{"compound": "tetragonal HfZrS4", "space_group": "P-4m2, No. 115", "method": "PBE", "mean electron mass [m_e]": 0.52}
{"compound": "cubic Li3Bi", "space_group": "Fm-3m", "system": "-2.25% uniaxial strain along [111], other dimensions held", "method": "PBE+D3(BJ)", "remark": "doubtful: the gap is so narrow that the bands may be inverted", "mean electron mass [m_e]": 0.35}
{"compound": "AlN", "space_group": "F-43m", "system": "+1% biaxial strain in the (111) plane", "method": "PW91", "mean electron mass [m_e]": 0.38}
{"compound": "γ-tellurium(IV) oxide", "system": "biaxial ε∥ = +1%, (100) plane", "method": "PBE", "mean electron mass [m_e]": 0.72}